First-principles data

chlorinated monoclinic HfO2(-111) slab with a terminal Cl density of 2.3 nm⁻² and a bridging Cl density of 6.9 nm⁻², tricarbonyl(2,3-dimethylbutadiene)ruthenium adsorbed, 1.31 nm² cell, gas at 10 Pa
functional: transition-state theory on ωB97M-V//r2SCAN+rVV10
remark: not checked against measurements; includes the strain of a crowded layer
base-10 logarithm of the equilibrium fractional coverage of the intact adsorbate at 250 °C, without reactions: -8.3

Ru(0001) (clean surface), reaction [C4H9S]* + Ru(acac)3 → acac* + [C4H9S]Ru(acac)2 (Ru(acac)3 = tris(acetylacetonato)ruthenium) at a full inhibitor layer of butanethiol (bound by BuSH → C4H9S* + ½ H2; 5.7 per nm²), 1.57 nm² cell
functional: r2SCAN+rVV10
remark: not checked against measurements; a surface atom is drawn up, over an unknown barrier; an inhibitor lifts off the surface, over an unknown barrier; includes a rearrangement of the surface; its electronic state is in doubt; the top may be a constrained point on the way into the layer
transition-state energy relative to the separated reactants: 6.87 eV

amorphous SiO2 with 4.1 OH/nm², (1-ethyl-1,4-cyclohexadiene)(ethylbenzene)ruthenium adsorbed on a full inhibitor layer of trimethoxy(propyl)silane (bound by Si(nPr)(OMe)3 + H* → SiC5H13O2* + CH4O; 2.8 per nm²), 1.45 nm² cell
functional: r2SCAN+rVV10
remark: not checked against measurements; one patch of a glass that a learned potential made; the slab has a lower form
molecular ΔE_ads (negative for binding): -0.72 eV

bare W(110), reaction [C4H9S]* + MoF6 → F* + [C4H9S]MoF5* at a full inhibitor layer of butanethiol (bound by BuSH → C4H9S* + ½ H2; 6.1 per nm²), 1.48 nm² cell, gas at 10 Pa
functional: transition-state theory on optB88-vdW//r2SCAN+rVV10
remark: not checked against measurements; each molecule is taken to wait as the bound ion; from a constrained structure, not a true saddle; the adsorbed precursor is ionized, so this holds only at about one per cell; the product can fall back, so it assumes a further step that takes 1 s; the top may be a constrained point on the way into the layer; with estimated vibrations
log10 of the site-normalized net reaction rate in s⁻¹ at 250 °C, with competing channels neglected: -14.5
log10 of the site-normalized net reaction rate in s⁻¹ at 400 °C, with competing channels neglected: -12.2
log10 of the site-normalized net reaction rate in s⁻¹ at 550 °C, with competing channels neglected: -12.2

Cu(100) (clean surface), tricarbonyl(trimethylenemethane)ruthenium adsorbed, 1.01 nm² cell, gas at 10 Pa
functional: transition-state theory on rev-vdW-DF2//r2SCAN+rVV10
remark: this method missed its lab check on desorption; the adsorbed molecule has a nearly broken bond
base-10 logarithm of the equilibrium fractional coverage of the intact adsorbate at 250 °C, without reactions: -0.5

clean TiN(100), reaction Ru(EtCp)(NC4H4) → Ru(EtCp)* + NC4H4* (Ru(EtCp)(NC4H4) = (ethylcyclopentadienyl)(pyrrolyl)ruthenium) at a full inhibitor layer of butanethiol (bound by BuSH → C4H9S* + ½ H2; 5.6 per nm²), less one molecule per cell,, 1.78 nm² cell, gas at 10 Pa
functional: transition-state theory on rev-vdW-DF2//r2SCAN+rVV10
remark: not checked against measurements; from a constrained structure, not a true saddle; the final products' energy is unknown; the reference layer relaxed to a lower form; with estimated vibrations
log10 of the site-normalized net reaction rate in s⁻¹ at 150 °C, with competing channels neglected: -51.5
log10 of the site-normalized net reaction rate in s⁻¹ at 250 °C, with competing channels neglected: -41.9
log10 of the site-normalized net reaction rate in s⁻¹ at 350 °C, with competing channels neglected: -35.4

Mo(110) (clean surface), reaction [C4H9S]* + Ta(NtBu)(NMe2)3 → NMe2* + [C4H9S]Ta(NtBu)(NMe2)2 (Ta(NtBu)(NMe2)3 = (tert-butylimido)tris(dimethylamido)tantalum) at a full inhibitor layer of butanethiol (bound by BuSH → C4H9S* + ½ H2; 5.9 per nm²), less one molecule per cell,, 1.54 nm² cell
functional: rev-vdW-DF2//r2SCAN+rVV10
remark: not checked against measurements; a structure isn't fully relaxed; a surface atom is drawn up, over an unknown barrier; from a constrained structure, not a true saddle
transition-state energy relative to the separated reactants: 6.19 eV